Relaxed structures from a DFT study of these cases:
- P on Si's site with added H near the interface of Si4O5N2 on Si(001)
- P on Si's site near the interface of Si4O5N2 on Si(001)

They can include metastable forms and reference structures, such as a clean host or a free molecule. Learned potentials proposed many of the starting structures, and made any amorphous part.

A periodic cell (H7N22O54PSi153), relaxed in r2SCAN:
237
Lattice="11.5491 0 0 0 11.5491 0 -0.5436 -0.5228 28.8671" pbc="T T T"
O 10.915 7.291 0.163
O 0.397 11.345 0.296
O 3.305 11.319 0.321
Si 10.302 11.415 0.494
Si 2.197 3.554 0.647
Si 9.3 3.839 0.563
O 5.151 6.021 0.588
Si 4.573 7.532 0.649
Si 4.948 11.249 0.621
Si 5.197 3.28 0.819
Si 9.47 7.444 1.002
Si 2.273 7.583 1.009
Si 1.847 11.346 1.116
Si 9.561 1.785 1.805
O 5.555 8.068 1.836
Si 5.472 5.231 2.032
Si 1.792 5.521 2.015
Si 9.552 9.576 1.956
Si 5.486 1.454 2.129
Si 1.837 1.823 2.225
Si 9.378 5.511 2.224
Si 5.535 9.659 2.282
Si 1.818 9.417 2.373
Si 7.584 1.715 3.257
Si 11.352 1.854 3.405
Si 7.39 5.599 3.412
Si 11.403 5.553 3.422
Si 7.617 9.647 3.386
Si 3.648 5.555 3.5
Si 11.338 9.449 3.509
Si 3.697 1.719 3.624
Si 3.688 9.561 3.734
Si 7.496 3.643 4.728
Si 7.498 7.603 4.701
Si 7.583 -0.071 4.814
Si 11.353 7.492 4.807
Si 11.361 11.443 4.777
Si 3.697 3.681 4.909
Si 11.376 3.697 4.853
Si 3.697 7.507 4.869
Si 3.64 11.443 5.046
Si 9.406 7.524 6.134
Si 9.477 -0.111 6.189
Si 1.742 3.677 6.229
Si 5.643 3.666 6.208
Si 9.413 3.693 6.158
Si 1.733 7.527 6.182
Si 5.639 7.549 6.18
Si 1.665 11.432 6.247
Si 5.657 11.423 6.216
Si 5.648 5.618 7.547
Si 9.416 5.62 7.538
Si 1.705 9.471 7.527
Si 5.617 9.477 7.545
Si 9.443 9.473 7.506
Si 1.72 1.777 7.607
Si 5.626 1.763 7.588
Si 9.454 1.787 7.569
Si 1.74 5.62 7.572
Si 3.677 1.756 8.912
Si 7.535 1.758 8.941
Si 3.695 5.616 8.906
Si 7.531 5.618 8.947
Si 11.352 5.617 8.924
Si 3.645 9.493 8.859
Si 7.536 9.486 8.905
Si 11.356 9.481 8.901
Si 11.364 1.777 8.958
Si 3.656 7.586 10.23
Si -0.178 -0.165 10.311
Si 3.657 -0.167 10.267
Si 7.526 -0.163 10.316
Si -0.169 3.686 10.304
Si 3.682 3.67 10.267
Si 7.516 3.675 10.281
Si -0.183 7.578 10.263
Si 7.534 7.577 10.272
Si 5.557 -0.133 11.647
Si 9.436 3.643 11.617
Si 5.593 3.664 11.639
Si 1.747 7.521 11.631
Si 5.574 7.63 11.587
Si 9.46 7.605 11.629
Si 1.769 -0.146 11.677
Si 9.454 -0.146 11.685
Si 1.776 3.634 11.655
Si 9.483 5.614 12.842
Si 5.529 5.679 12.846
Si 1.766 5.571 12.973
Si 1.787 9.449 13.007
Si 5.612 9.521 13.046
Si 1.785 1.74 13.105
Si 5.523 1.748 13.051
Si 9.439 1.768 13.064
Si 9.444 9.5 13.071
Si 7.513 5.777 14.031
Si -0.211 5.444 14.252
Si 3.702 5.665 14.326
Si -0.182 1.715 14.441
Si 7.465 1.736 14.382
Si -0.141 9.425 14.408
P 3.7 9.411 14.363
Si 3.683 1.63 14.541
Si 7.531 9.637 14.523
Si 7.316 3.874 15.292
Si -0.128 7.37 15.534
Si 7.524 7.552 15.577
Si 3.618 3.749 15.727
Si -0.204 -0.226 15.816
Si -0.263 3.622 15.84
Si 3.726 7.538 15.856
Si 7.605 0.008 16.066
Si 3.674 11.056 16.066
Si 9.063 3.875 16.748
Si 5.595 4.462 16.802
Si 9.477 7.102 16.778
Si 5.775 6.826 16.939
Si 1.692 6.903 16.924
H 3.554 9.639 16.862
Si 1.7 0.212 17.049
H 1.75 1.705 16.962
Si 1.729 4.374 17.052
Si 5.611 -0.071 17.389
N 9.285 5.446 17.409
Si 9.662 -0.034 17.483
O 8.298 2.781 17.784
O 1.401 7.846 18.242
O 6.04 3.987 18.349
N 5.637 1.379 18.425
N 9.752 7.653 18.417
O 5.532 10.146 18.397
O 10.236 1.125 18.53
O 1.983 3.727 18.55
O 6.293 6.997 18.492
O 9.437 10.248 18.474
Si 6.893 2.625 18.61
Si 9.694 6.022 18.947
Si 1.841 -0.045 19.369
Si 9.362 8.948 19.436
O 11.13 5.465 19.455
N 3.564 -0.104 19.611
O 3.44 8.668 19.617
Si 4.455 9.944 19.626
Si 1.828 8.382 19.702
Si 4.533 1.334 19.791
Si 7.125 7.065 19.888
Si 10.864 1.331 20.035
N 1.041 1.503 19.958
Si 1.918 3.052 20.029
N 7.782 8.666 20.047
O 7.4 2.326 20.111
N 8.478 5.928 20.122
N 1.191 9.993 20.062
N 3.478 2.535 20.572
O 1.356 7.112 20.69
O 7.549 -0.3 20.824
Si 0.441 5.715 20.817
O 10.363 9.034 20.765
O 10.606 -0.001 20.906
O 10.137 2.508 20.89
H 6.122 6.814 20.924
O 5.391 9.703 20.93
O 1.319 4.307 20.972
Si 7.007 9.748 21.111
Si 7.042 1.191 21.238
Si -0.105 10.197 21.181
N 5.361 1.168 21.343
Si 9.009 5.651 21.729
N 10.744 5.875 22.028
H 2.893 0.531 22.086
Si 3.874 1.619 22.074
O 8.62 4.162 22.226
Si 9.248 2.678 22.261
O 7.991 1.661 22.46
O 8.096 6.697 22.561
O 7.351 9.283 22.64
O 0.532 10.375 22.673
Si 7.24 7.822 23.332
O 5.65 7.439 23.369
O 3.946 2.051 23.647
O 10.177 2.451 23.556
H 1.253 4.729 23.731
Si 10.957 6.163 23.717
O 10.798 7.748 24.07
Si 1.007 10.894 24.162
H 7.077 4.38 24.335
N 0.859 5.462 24.305
O 3.23 8.095 24.334
O 2.516 -0.066 24.367
O 9.648 5.534 24.462
O 0.057 0.561 24.629
Si 4.711 7.518 24.685
Si 3.582 1.041 24.913
Si 10.486 1.675 24.936
N 7.84 7.745 24.935
N 0.878 9.488 25.126
N 7.111 4.949 25.169
Si 8.386 6.082 25.323
Si 10.905 8.758 25.342
O 4.916 0.272 25.418
O 4.603 6.03 25.367
O 9.791 9.921 25.428
Si 2.198 8.505 25.539
O 9.206 0.929 25.594
N 5.38 8.621 25.824
O 10.998 2.793 25.973
Si 1.349 5.551 25.96
Si 7.061 8.832 26.043
N 7.274 10.554 26.025
O 3.031 1.951 26.133
Si 5.733 5.146 26.163
O 1.81 7.08 26.211
Si 8.901 11.022 26.236
O 2.478 4.471 26.389
Si 5.933 -0.079 26.651
O 10.878 7.918 26.72
O 2.959 9.382 26.653
N 5.097 3.674 26.79
N 8.87 6.151 26.949
Si 3.403 3.288 27.009
N 0.007 5.259 27.007
Si 4.453 9.103 27.172
O 6.492 1.3 27.298
Si -0.394 3.619 27.345
O 6.292 6.035 27.414
Si 10.46 6.513 27.425
O 7.454 8.382 27.561
O 9.229 11.018 27.83
Si 6.08 2.755 27.922
Si 7.625 6.793 27.95
N 5.1 10.541 27.88
O 0.726 2.83 28.191
O 4.373 7.89 28.22
O 9.895 3.597 28.323
O 7.434 3.448 28.471
H 1.211 7.307 28.521
N 3.192 2.986 28.726

A periodic cell (H7N22O54PSi153, charge -2), relaxed in r2SCAN:
237
Lattice="11.5491 0 0 0 11.5491 0 -0.5436 -0.5228 28.8671" pbc="T T T"
O 10.91 7.296 0.163
O 0.409 11.345 0.258
O 3.302 11.325 0.295
Si 10.316 11.419 0.499
Si 9.296 3.836 0.567
O 5.145 6.024 0.58
Si 4.567 7.535 0.643
Si 4.942 11.257 0.625
Si 2.199 3.56 0.654
Si 5.196 3.283 0.83
Si 9.467 7.454 1.016
Si 2.272 7.589 1.015
Si 1.847 11.353 1.104
Si 9.558 1.783 1.799
O 5.567 8.085 1.803
Si 5.47 5.237 2.031
Si 1.787 5.524 2.014
Si 9.553 9.591 1.958
Si 5.486 1.455 2.127
Si 1.833 1.829 2.218
Si 9.374 5.512 2.22
Si 5.54 9.669 2.277
Si 1.818 9.43 2.372
Si 7.584 1.73 3.244
Si 11.35 1.861 3.398
Si 7.385 5.612 3.408
Si 11.397 5.567 3.418
Si 7.619 9.658 3.384
Si 3.645 5.564 3.495
Si 11.339 9.461 3.511
Si 3.694 1.732 3.616
Si 3.693 9.57 3.728
Si 7.484 3.657 4.731
Si 7.5 7.616 4.706
Si 7.586 -0.055 4.811
Si 11.367 3.71 4.848
Si 11.348 7.505 4.814
Si 11.363 11.455 4.783
Si 3.69 3.692 4.909
Si 3.691 7.519 4.872
Si 3.644 11.455 5.041
Si 9.404 7.542 6.141
Si 1.67 -0.108 6.249
Si 5.659 -0.11 6.214
Si 9.476 -0.097 6.192
Si 1.733 3.696 6.226
Si 5.636 3.691 6.212
Si 9.404 3.716 6.156
Si 1.729 7.545 6.185
Si 5.637 7.566 6.178
Si 5.637 5.638 7.544
Si 9.42 5.642 7.538
Si 1.706 9.484 7.532
Si 5.614 9.494 7.541
Si 9.44 9.489 7.504
Si 1.716 1.796 7.601
Si 5.62 1.783 7.584
Si 9.45 1.81 7.561
Si 1.734 5.637 7.567
Si 3.671 1.778 8.91
Si 7.532 1.781 8.937
Si 3.687 5.646 8.909
Si 7.526 5.648 8.944
Si 11.354 5.646 8.93
Si 3.647 9.507 8.869
Si 7.534 9.504 8.906
Si 11.353 9.5 8.905
Si 11.357 1.8 8.956
Si 3.653 7.603 10.248
Si -0.191 -0.141 10.309
Si 3.652 -0.145 10.266
Si 7.524 -0.143 10.309
Si -0.171 3.715 10.304
Si 3.677 3.697 10.263
Si 7.514 3.702 10.276
Si -0.174 7.606 10.28
Si 7.525 7.601 10.283
Si 5.557 -0.108 11.631
Si 1.771 3.692 11.647
Si 5.59 3.721 11.628
Si 9.431 3.658 11.615
Si 9.46 7.617 11.626
Si 5.566 7.667 11.602
Si 1.756 -0.125 11.662
Si 9.445 -0.145 11.684
Si 1.756 7.567 11.651
Si 9.478 5.627 12.846
Si 5.509 5.721 12.87
Si 5.553 1.79 13.011
Si 1.783 5.618 12.994
Si 1.809 9.504 13.032
Si 1.741 1.779 13.061
Si 9.427 1.771 13.055
Si 9.448 9.497 13.079
Si 5.61 9.571 13.061
Si 7.505 5.79 14.041
Si -0.212 5.448 14.254
Si -0.199 1.709 14.437
Si 7.464 1.744 14.389
Si 3.671 1.836 14.438
Si 3.697 5.806 14.379
Si -0.131 9.411 14.416
P 3.727 9.513 14.416
Si 7.534 9.619 14.536
Si 7.291 3.882 15.292
Si -0.136 7.356 15.558
Si 7.477 7.538 15.613
Si 3.576 3.854 15.731
Si -0.195 -0.237 15.807
Si 3.741 -0.124 15.766
Si -0.291 3.606 15.826
Si 7.622 -0.018 16.05
Si 3.666 7.679 16.137
Si 9.042 3.861 16.739
Si 5.578 4.463 16.803
Si 9.452 7.085 16.774
Si 1.756 0.123 17.005
H 1.792 1.622 17.043
Si 1.635 6.817 16.995
Si 5.725 6.802 16.988
H 3.441 8.947 16.969
Si 1.658 4.351 17.063
Si 5.593 -0.082 17.303
N 9.278 5.422 17.422
Si 9.671 -0.049 17.472
O 8.283 2.756 17.778
O 6.009 3.94 18.348
O 1.296 7.779 18.309
O 5.404 10.104 18.259
N 5.628 1.324 18.414
N 9.754 7.627 18.423
O 10.223 1.11 18.539
O 1.955 3.674 18.548
O 6.309 6.943 18.532
O 9.468 10.234 18.48
Si 6.876 2.59 18.589
Si 9.701 6 18.949
Si 1.836 -0.09 19.348
Si 9.379 8.928 19.428
O 11.132 5.44 19.476
N 3.551 -0.135 19.616
O 3.406 8.635 19.615
Si 4.423 9.908 19.564
Si 1.795 8.341 19.724
Si 4.527 1.292 19.779
N 1.035 1.455 19.949
Si 7.146 7.043 19.904
Si 10.857 1.304 20.033
Si 1.907 3.009 20.022
N 7.797 8.651 20.034
O 7.383 2.301 20.096
N 8.494 5.909 20.14
N 1.178 9.968 20.072
N 3.471 2.498 20.564
O 1.363 7.076 20.746
O 7.55 -0.319 20.812
Si 0.445 5.679 20.835
O 10.363 9.012 20.777
O 5.4 9.682 20.839
O 10.589 -0.018 20.92
O 10.14 2.489 20.894
O 1.316 4.263 20.98
H 6.16 6.815 20.962
Si 7.006 9.728 21.079
Si 7.036 1.17 21.224
Si -0.113 10.183 21.187
N 5.357 1.135 21.337
Si 9.015 5.63 21.741
N 10.746 5.843 22.046
H 2.892 0.499 22.088
Si 3.869 1.59 22.063
O 8.616 4.141 22.236
Si 9.245 2.657 22.259
O 7.985 1.641 22.447
O 8.105 6.682 22.575
O 7.317 9.263 22.617
O 0.525 10.373 22.68
Si 7.231 7.807 23.325
O 5.643 7.418 23.37
O 3.943 2.038 23.632
O 10.171 2.43 23.555
H 1.248 4.715 23.748
Si 10.957 6.153 23.728
O 10.798 7.741 24.069
Si 1.005 10.89 24.167
H 7.079 4.378 24.339
N 0.862 5.459 24.315
O 3.226 8.086 24.331
O 2.514 -0.071 24.369
O 9.647 5.529 24.474
O 0.06 0.559 24.639
Si 4.707 7.51 24.689
Si 3.583 1.04 24.91
Si 10.485 1.671 24.944
N 7.835 7.747 24.927
N 0.876 9.482 25.124
N 7.108 4.953 25.17
Si 8.383 6.085 25.329
Si 10.902 8.753 25.341
O 4.917 0.272 25.411
O 4.6 6.025 25.372
O 9.789 9.918 25.421
Si 2.197 8.503 25.539
O 9.207 0.922 25.597
N 5.375 8.623 25.815
O 10.996 2.799 25.969
Si 1.349 5.55 25.971
Si 7.055 8.832 26.037
N 7.271 10.554 26.016
O 3.029 1.958 26.12
Si 5.732 5.143 26.171
O 1.81 7.08 26.213
Si 8.899 11.015 26.243
O 2.481 4.472 26.388
O 2.96 9.392 26.637
Si 5.93 -0.08 26.652
O 10.877 7.914 26.716
N 5.098 3.671 26.787
Si 3.404 3.287 27.016
N 0.003 5.26 27.008
N 8.867 6.159 26.951
Si 4.449 9.106 27.171
O 6.49 1.301 27.287
Si -0.394 3.618 27.351
O 6.295 6.041 27.411
Si 10.457 6.513 27.432
O 7.449 8.385 27.553
O 9.229 11.007 27.828
Si 6.079 2.752 27.932
N 5.098 10.54 27.873
Si 7.625 6.8 27.961
O 0.739 2.838 28.18
O 4.356 7.877 28.194
O 9.89 3.589 28.315
O 7.441 3.45 28.448
H 1.208 7.32 28.527
N 3.195 2.984 28.721

A periodic cell (H7N22O54PSi153, charge -1, net moment 1 μB), relaxed in r2SCAN:
237
Lattice="11.5491 0 0 0 11.5491 0 -0.5436 -0.5228 28.8671" pbc="T T T"
O 10.912 7.298 0.164
O 3.303 11.329 0.308
O 0.402 11.352 0.278
Si 10.308 11.42 0.497
Si 2.198 3.56 0.649
Si 9.298 3.842 0.566
O 5.144 6.027 0.584
Si 4.569 7.538 0.646
Si 4.944 11.257 0.622
Si 5.197 3.284 0.825
Si 9.468 7.454 1.009
Si 2.271 7.592 1.012
Si 1.847 11.356 1.11
Si 9.559 1.789 1.803
O 5.559 8.08 1.82
Si 5.47 5.239 2.031
Si 1.789 5.528 2.013
Si 9.552 9.588 1.958
Si 5.486 1.458 2.129
Si 1.835 1.831 2.223
Si 9.375 5.517 2.222
Si 5.536 9.669 2.279
Si 1.817 9.43 2.373
Si 7.583 1.729 3.252
Si 11.351 1.864 3.403
Si 7.386 5.612 3.409
Si 11.399 5.567 3.419
Si 7.617 9.66 3.385
Si 3.645 5.565 3.497
Si 11.338 9.463 3.51
Si 3.695 1.732 3.621
Si 3.689 9.573 3.731
Si 7.489 3.659 4.73
Si 7.498 7.617 4.702
Si 7.584 -0.056 4.813
Si 11.35 7.505 4.81
Si 11.362 11.456 4.78
Si 3.693 3.694 4.91
Si 11.371 3.712 4.851
Si 3.693 7.52 4.869
Si 3.641 11.456 5.044
Si 9.404 7.542 6.136
Si 1.667 -0.104 6.249
Si 5.657 -0.11 6.215
Si 9.476 -0.095 6.191
Si 1.737 3.695 6.228
Si 5.639 3.687 6.211
Si 9.408 3.716 6.158
Si 1.73 7.544 6.182
Si 5.637 7.566 6.178
Si 5.641 5.638 7.545
Si 9.418 5.644 7.54
Si 1.704 9.485 7.529
Si 5.614 9.493 7.542
Si 9.441 9.489 7.504
Si 1.717 1.796 7.604
Si 5.622 1.782 7.586
Si 9.451 1.81 7.563
Si 1.737 5.638 7.57
Si 3.673 1.778 8.911
Si 7.534 1.781 8.937
Si 3.691 5.645 8.908
Si 7.527 5.647 8.947
Si 11.354 5.647 8.929
Si 3.645 9.509 8.863
Si 7.534 9.503 8.904
Si 11.353 9.5 8.902
Si 11.358 1.802 8.956
Si 3.654 7.607 10.243
Si -0.19 -0.143 10.306
Si 3.653 -0.146 10.264
Si 7.525 -0.143 10.307
Si -0.172 3.715 10.303
Si 3.678 3.697 10.263
Si 7.515 3.701 10.276
Si -0.174 7.607 10.279
Si 7.526 7.601 10.283
Si 5.56 -0.11 11.631
Si 1.771 3.694 11.648
Si 5.591 3.72 11.63
Si 9.431 3.658 11.616
Si 9.459 7.615 11.628
Si 5.566 7.667 11.603
Si 1.756 -0.126 11.662
Si 9.446 -0.147 11.684
Si 1.757 7.567 11.653
Si 9.478 5.625 12.848
Si 5.508 5.72 12.869
Si 5.554 1.789 13.011
Si 1.783 5.618 12.996
Si 1.807 9.506 13.035
Si 1.739 1.78 13.058
Si 9.428 1.77 13.053
Si 9.448 9.496 13.077
Si 5.608 9.57 13.06
Si 7.504 5.791 14.038
Si -0.212 5.446 14.252
Si -0.198 1.708 14.434
Si 7.465 1.742 14.385
Si 3.668 1.835 14.434
Si 3.698 5.804 14.378
Si -0.134 9.41 14.416
P 3.723 9.512 14.407
Si 7.533 9.618 14.53
Si 7.293 3.881 15.287
Si -0.137 7.353 15.557
Si 7.478 7.539 15.611
Si 3.577 3.852 15.73
Si -0.194 -0.237 15.806
Si 3.737 -0.127 15.764
Si -0.291 3.604 15.825
Si 7.618 -0.016 16.05
Si 3.667 7.669 16.14
Si 9.041 3.86 16.739
Si 5.58 4.46 16.8
Si 9.453 7.083 16.779
Si 1.755 0.119 17.008
H 1.792 1.619 17.033
Si 1.632 6.817 16.998
Si 5.728 6.801 16.991
H 3.449 8.945 16.957
Si 1.658 4.348 17.066
Si 5.589 -0.082 17.308
N 9.278 5.421 17.421
Si 9.67 -0.052 17.475
O 8.28 2.751 17.768
O 6.011 3.939 18.341
O 1.295 7.781 18.305
O 5.401 10.101 18.253
N 5.625 1.325 18.409
N 9.754 7.625 18.422
O 10.224 1.109 18.534
O 1.956 3.67 18.545
O 6.313 6.938 18.529
O 9.463 10.227 18.472
Si 6.875 2.587 18.587
Si 9.701 5.997 18.951
Si 1.836 -0.091 19.354
Si 9.377 8.926 19.429
O 11.133 5.439 19.472
N 3.551 -0.136 19.611
O 3.405 8.634 19.607
Si 4.422 9.907 19.564
Si 1.794 8.341 19.725
Si 4.526 1.292 19.78
N 1.034 1.453 19.945
Si 7.146 7.04 19.907
Si 10.856 1.303 20.032
Si 1.907 3.007 20.024
N 7.795 8.648 20.033
O 7.384 2.298 20.091
N 8.494 5.906 20.14
N 1.178 9.968 20.073
N 3.471 2.496 20.563
O 1.363 7.075 20.742
O 7.549 -0.321 20.806
Si 0.444 5.678 20.834
O 10.362 9.011 20.774
O 5.4 9.68 20.836
O 10.586 -0.021 20.913
O 10.14 2.488 20.89
O 1.315 4.262 20.977
H 6.155 6.812 20.96
Si 7.006 9.727 21.079
Si 7.038 1.168 21.222
Si -0.115 10.183 21.188
N 5.358 1.135 21.335
Si 9.015 5.628 21.743
N 10.747 5.843 22.045
H 2.894 0.498 22.088
Si 3.871 1.59 22.064
O 8.616 4.14 22.236
Si 9.246 2.657 22.258
O 7.988 1.638 22.444
O 8.104 6.682 22.574
O 7.317 9.264 22.616
O 0.523 10.375 22.68
Si 7.231 7.808 23.326
O 5.643 7.419 23.371
O 3.945 2.038 23.633
O 10.173 2.43 23.553
H 1.259 4.726 23.744
Si 10.959 6.153 23.727
O 10.797 7.741 24.07
Si 1.004 10.891 24.167
H 7.077 4.379 24.34
N 0.863 5.46 24.316
O 3.226 8.089 24.334
O 2.515 -0.07 24.369
O 9.648 5.529 24.474
O 0.06 0.559 24.642
Si 4.707 7.512 24.689
Si 3.582 1.04 24.91
Si 10.485 1.672 24.942
N 7.835 7.747 24.928
N 0.876 9.482 25.125
N 7.108 4.952 25.171
Si 8.383 6.084 25.328
Si 10.902 8.754 25.34
O 4.917 0.273 25.414
O 4.599 6.027 25.375
O 9.788 9.918 25.424
Si 2.197 8.504 25.541
O 9.206 0.925 25.597
N 5.376 8.623 25.818
O 10.993 2.799 25.97
Si 1.35 5.552 25.971
Si 7.057 8.833 26.037
N 7.271 10.555 26.019
O 3.031 1.957 26.123
Si 5.732 5.146 26.17
O 1.812 7.08 26.217
Si 8.899 11.018 26.24
O 2.48 4.473 26.393
O 2.959 9.39 26.645
Si 5.932 -0.078 26.652
O 10.877 7.916 26.717
N 5.098 3.673 26.789
Si 3.404 3.288 27.013
N 0.004 5.261 27.01
N 8.867 6.157 26.951
Si 4.451 9.107 27.171
O 6.492 1.302 27.293
Si -0.394 3.62 27.348
O 6.293 6.039 27.415
Si 10.457 6.514 27.43
O 7.45 8.386 27.555
O 9.227 11.012 27.829
Si 6.08 2.754 27.928
N 5.098 10.543 27.876
Si 7.624 6.8 27.956
O 0.733 2.834 28.184
O 4.365 7.887 28.207
O 9.894 3.595 28.322
O 7.438 3.451 28.46
H 1.208 7.322 28.524
N 3.194 2.985 28.723

A periodic cell (H7N22O54PSi153), relaxed in r2SCAN:
237
Lattice="11.5491 0 0 0 11.5491 0 -0.5436 -0.5228 28.8671" pbc="T T T"
O 10.911 7.29 0.164
O 0.396 11.344 0.297
O 3.303 11.318 0.323
Si 10.301 11.414 0.499
Si 9.298 3.84 0.568
O 5.152 6.019 0.593
Si 4.946 11.249 0.626
Si 2.196 3.554 0.654
Si 4.572 7.53 0.653
Si 5.195 3.28 0.825
Si 9.467 7.443 1.006
Si 2.272 7.58 1.015
Si 1.845 11.345 1.119
Si 9.561 1.784 1.808
O 5.555 8.067 1.837
Si 5.471 5.23 2.039
Si 1.791 5.519 2.024
Si 9.55 9.575 1.96
Si 5.483 1.453 2.132
Si 1.835 1.821 2.231
Si 9.376 5.51 2.23
Si 5.533 9.658 2.286
Si 1.816 9.416 2.377
Si 7.582 1.712 3.256
Si 11.35 1.853 3.411
Si 7.389 5.594 3.421
Si 11.4 5.55 3.431
Si 7.615 9.645 3.39
Si 3.647 5.553 3.507
Si 11.336 9.448 3.513
Si 3.694 1.717 3.628
Si 3.686 9.559 3.738
Si 7.494 3.632 4.733
Si 7.495 7.602 4.706
Si 7.58 -0.071 4.814
Si 11.351 7.492 4.813
Si 11.36 11.441 4.782
Si 3.694 3.677 4.916
Si 11.372 3.693 4.864
Si 3.695 7.506 4.874
Si 3.638 11.441 5.049
Si 9.403 7.523 6.138
Si 1.741 3.67 6.24
Si 5.641 3.657 6.213
Si 9.406 3.68 6.169
Si 1.731 7.527 6.187
Si 5.637 7.548 6.185
Si 5.656 11.421 6.217
Si 9.471 11.436 6.19
Si 1.664 11.428 6.253
Si 5.645 5.613 7.545
Si 9.402 5.615 7.536
Si 1.704 9.469 7.535
Si 5.613 9.479 7.548
Si 9.439 9.475 7.509
Si 1.721 1.768 7.62
Si 5.618 1.756 7.597
Si 9.461 1.772 7.585
Si 1.737 5.618 7.575
Si 3.675 1.731 8.932
Si 7.53 1.755 8.943
Si 3.698 5.614 8.904
Si 11.337 5.603 8.911
Si 3.647 9.499 8.867
Si 7.531 9.49 8.909
Si 11.351 9.486 8.9
Si 11.373 1.74 8.984
Si 7.52 5.633 8.955
Si 3.648 7.585 10.222
Si 11.345 7.568 10.229
Si 3.628 -0.185 10.31
Si 7.524 -0.162 10.322
Si -0.175 3.675 10.293
Si 3.675 3.664 10.258
Si 7.522 3.68 10.273
Si 7.512 7.594 10.291
Si -0.131 11.35 10.361
Si 1.767 3.621 11.64
Si 9.437 3.648 11.617
Si 5.595 3.689 11.617
Si 1.721 7.505 11.57
Si 9.456 7.613 11.622
Si 5.547 7.668 11.618
Si 5.552 -0.144 11.658
Si 9.46 -0.145 11.677
Si 1.794 11.235 11.799
Si 9.487 5.622 12.838
Si 5.547 5.695 12.841
Si 1.756 5.571 12.928
Si 1.747 1.704 13.044
Si 5.569 1.771 13.014
Si 9.447 1.768 13.058
Si 9.42 9.512 13.061
Si 5.634 9.555 13.128
Si 1.8 9.169 13.26
Si 7.523 5.786 14.036
Si -0.203 5.465 14.24
H 1.933 7.891 14.203
Si 3.695 5.686 14.276
Si -0.173 1.73 14.439
Si 7.483 1.739 14.383
Si 3.673 1.826 14.416
Si -0.231 9.446 14.427
Si 7.558 9.631 14.531
P 3.807 9.528 14.558
Si 7.328 3.876 15.285
Si -0.154 7.387 15.53
Si 7.53 7.553 15.59
Si 3.619 3.826 15.741
Si -0.198 -0.208 15.811
Si 3.775 -0.079 15.819
Si -0.261 3.64 15.826
Si 3.741 7.501 15.837
Si 7.636 -0.002 16.061
Si 9.067 3.868 16.749
Si 5.622 4.47 16.799
Si 9.48 7.082 16.78
Si 5.779 6.832 16.949
Si 1.67 6.932 16.906
Si 1.758 0.132 17.016
H 1.819 1.633 17.014
Si 1.714 4.394 17.056
Si 5.61 -0.04 17.329
N 9.27 5.431 17.425
Si 9.688 -0.026 17.489
O 8.3 2.762 17.774
O 1.379 7.87 18.229
O 5.372 10.113 18.221
O 6.041 3.967 18.344
N 5.654 1.353 18.433
N 9.766 7.638 18.421
O 10.234 1.132 18.547
O 1.987 3.722 18.541
O 6.282 6.993 18.509
O 9.479 10.243 18.468
Si 6.903 2.613 18.608
Si 9.693 6.011 18.954
Si 1.848 -0.052 19.361
Si 9.387 8.943 19.427
O 11.127 5.447 19.459
N 3.565 -0.097 19.615
O 3.419 8.673 19.573
Si 4.432 9.945 19.564
Si 1.809 8.383 19.694
Si 4.542 1.328 19.797
N 1.05 1.493 19.939
Si 7.134 7.072 19.891
Si 10.872 1.333 20.044
Si 1.926 3.048 20.02
N 7.799 8.674 20.022
O 7.404 2.331 20.112
N 8.477 5.929 20.131
N 1.189 9.998 20.063
N 3.486 2.533 20.569
O 1.354 7.106 20.676
O 7.561 -0.293 20.81
Si 0.441 5.705 20.817
O 10.372 9.034 20.768
O 5.414 9.715 20.826
O 10.611 0.005 20.921
O 10.154 2.514 20.902
H 6.137 6.845 20.938
O 1.325 4.299 20.966
Si 7.02 9.753 21.08
Si 7.051 1.195 21.239
Si -0.101 10.201 21.189
N 5.369 1.167 21.349
Si 9.01 5.653 21.736
N 10.748 5.874 22.031
H 2.897 0.534 22.087
Si 3.88 1.621 22.077
O 8.622 4.163 22.231
Si 9.257 2.682 22.269
O 8.002 1.659 22.459
O 8.097 6.704 22.563
O 7.322 9.281 22.614
O 0.541 10.374 22.678
Si 7.23 7.826 23.326
O 5.642 7.439 23.37
O 3.95 2.054 23.649
O 10.18 2.457 23.565
H 1.239 4.714 23.745
Si 10.96 6.167 23.721
O 10.803 7.752 24.073
Si 1.009 10.896 24.169
H 7.074 4.385 24.335
N 0.86 5.464 24.309
O 3.227 8.098 24.338
O 2.518 -0.062 24.369
O 9.645 5.541 24.46
O 0.057 0.563 24.629
Si 4.707 7.518 24.69
Si 3.583 1.045 24.918
Si 10.488 1.677 24.944
N 7.835 7.755 24.928
N 0.878 9.492 25.133
N 7.108 4.957 25.168
Si 8.383 6.09 25.321
Si 10.905 8.761 25.346
O 4.916 0.276 25.423
O 4.599 6.031 25.371
O 9.789 9.923 25.429
Si 2.196 8.508 25.546
O 9.207 0.93 25.598
N 5.377 8.623 25.826
O 11.001 2.794 25.98
Si 1.348 5.553 25.966
Si 7.058 8.836 26.043
N 7.272 10.557 26.026
O 3.029 1.956 26.134
Si 5.731 5.148 26.166
O 1.807 7.082 26.214
Si 8.899 11.023 26.241
O 2.476 4.474 26.395
Si 5.931 -0.077 26.657
O 10.877 7.92 26.723
O 2.958 9.384 26.658
N 5.096 3.675 26.793
N 8.868 6.158 26.946
Si 3.402 3.291 27.015
N 0.004 5.261 27.01
Si 4.452 9.103 27.177
O 6.49 1.302 27.303
Si -0.395 3.622 27.352
O 6.291 6.038 27.415
Si 10.457 6.515 27.427
O 7.452 8.384 27.56
O 9.227 11.017 27.833
Si 6.079 2.757 27.928
N 5.099 10.541 27.884
Si 7.623 6.796 27.951
O 0.723 2.833 28.2
O 4.371 7.887 28.222
O 9.89 3.602 28.325
O 7.432 3.451 28.476
H 1.209 7.301 28.527
N 3.189 2.987 28.73
